DFT results

A15 Ta3Sn, substitutional W on the Ta site, 1-in-24 replacement by r²SCAN => substitution energy E_sub 0.32 eV
La2NiZn3 in Pmm2, substitutional Cd on the Zn site (next to 1 Ni and 2 Zn), 1-in-12 replacement by r2SCAN+SOC => substitution energy E_sub 0.07 eV
LaAuS2 in Pc, substitutional Se on the S site (next to 2 Au), 1-in-16 replacement by r2SCAN+D4 => substitution energy E_sub 0.46 eV
Co2Al5 in P63/mmc, Rh substituting for Co (6-fold site), 1 in 8 by LDA (remark: doubtful: it includes the strain energy of another functional's geometry) => substitution energy E_sub -0.40 eV
Ag2CdGeS4 in Pmn21, Sn substituting for Ge, 1 in 4 by LDA (remark: doubtful: it includes the strain energy of another functional's geometry) => substitution energy E_sub 0.00 eV
Sr2SnO4 in P42/ncm, substitutional Se on the O site (site 1 of 3), 1-in-16 replacement by SOGGA11 => substitution energy E_sub 3.43 eV
ScCu5Ga7 in Cm, substitutional Si on the Ga site (next to 4 Cu, 9 Ga and 1 Sc), 1-in-14 replacement by r²SCAN => substitution energy E_sub 0.56 eV
ScPtNiSn in F-43m, Zr substituting for Sc, 1 in 8 by HSE06 (remark: doubtful: it includes the strain energy of another functional's geometry) => substitution energy E_sub 0.32 eV
Ta2V3Mo in R-3m, Zr substituting for V, 1 in 12 by r2SCAN+rVV10 => substitution energy E_sub 1.72 eV
ZrTiIr2Co2Zn2 in P-4m2, substitutional Na on the Zr site, 1-in-4 replacement by HSE06 (remark: doubtful: it includes the strain energy of another functional's geometry) => substitution energy E_sub 4.74 eV
Na4GeO4 in P-1, substitutional S on the O site (site 2 of 4), 1-in-16 replacement by HSE06 => substitution energy E_sub 2.09 eV
Ag3In2GaSe6 in C2, substitutional Cd on the In site (site 1 of 3), 1-in-4 replacement by r²SCAN => substitution energy E_sub 0.81 eV
HgAt2 in P42/nmc, substitutional Li on the Hg site, 1-in-8 replacement by PET-MAD-S 1.6+D3(BJ) (machine-learned potential) => substitution energy E_sub -1.38 eV
Mg3Nb6O11 in P-3m1, Pd substituting for Nb, 1 in 12 by LDA (remark: doubtful: it includes the strain energy of another functional's geometry) => substitution energy E_sub 3.69 eV
In2S3 in R-3c, Se substituting for S, 1 in 24 by HSE06 => substitution energy E_sub 0.20 eV
CaPb4S5 in I4/m, Ga substituting for Pb, 1 in 12 by r2SCAN+SOC (remark: doubtful: it includes the strain energy of another functional's geometry) => substitution energy E_sub 0.88 eV